crystal  symmetry  case  method  remark  result
PtNi  P2/m  -  r2SCAN  -  lattice parameter along the a axis 6.487 angstrom; b-axis lattice constant 2.698 angstrom; c 9.055 angstrom; ρ 15.96 g/cc; mean nearest-neighbour distance 2.571 angstrom; interaxial angle β in the conventional cell 91.49 degrees
Y3Ag8  C2/m  (110) surface, 7.6 Å film  HSE06  doubtful: it includes the strain energy of another functional's geometry  surface energy 0.88 J/m^2
CuSr2  C2/m  -  HSE06  doubtful: it includes the strain energy of another functional's geometry  E_form -0.05 eV atom⁻¹
Ni4RhNb  F-43m  neutral Rh_Nb, 24-atom cell, chemical potentials of the pure elements  LDA  doubtful: it includes the strain energy of another functional's geometry  energy of formation 2.74 eV
(11-20)-oriented Al2In3Sb5 surface  R3m  4.5 Å thick  HSE06  -  ionisation energy 5.33 eV
ZnW2Ti3  -  (110) thin film, around 9 angstroms thick, outermost titanium swapped out for hafnium  PBEsol  -  calculated bandgap energy 0.00 eV
Ta4Se5S3  Cm  -  SevenNet-0 (machine-learned potential)  doubtful: it includes the strain energy of another functional's geometry  mixing enthalpy with respect to R-3m TaSe2 and R-3m TaS2 2.954 meV/atom
ZnSiO3  Ibam  Cu_Zn, substituted fraction x = 1/8  r2SCAN  -  net spin magnetic moment per cell 1 μ_B; maximum local spin moment 0.722 μ_B
(100)-oriented SnSrS2 surface  Pmn21  10.4 Å thick  HISS  -  calculated lowest direct bandgap 1.288 eV
Rb2TeBr4I2  I4/m  Cl_Br, substituted fraction x = 1/20  mBEEF  -  calculated widest DOS gap near the Fermi level E_F 2.114 eV; calculated energy of the lowest unoccupied state relative to the highest occupied state 2.114 eV
Sn3Cl8  P21/c  -  LDA  -  calculated bandgap energy 1.77 eV
pyrochlore Sn2Gd2O7  -  Si_Sn, substituted fraction x = 1/8  PBEsol  -  net spin magnetic moment per cell 56 μ_B; maximum local spin moment 6.856 μ_B
Ir3Co4  R3m  -  r2SCAN  -  density of states N(E) averaged over approximately E_F ± 0.2 eV 0.962 states/eV per atom; spin polarisation of the electronic states near the Fermi level -42.02 %; maximum local spin moment 2.064 μ_B
TiFePt2  -  (100) film, about 8 Å thick ({110} on the underlying tetragonal axes)  r2SCAN  doubtful  magnetic moment 0.56 Bohr magnetons per atom
Sc2Bi2Sb2Te9  Cm  -  HSE06+D3(BJ)  -  calculated bandgap energy 0.99 eV
HfTa3C2As2  P3m1  (11-20) surface, 8.3 Å film  r²SCAN+SOC  doubtful: it includes the strain energy of another functional's geometry  surface energy 2.42 J/m^2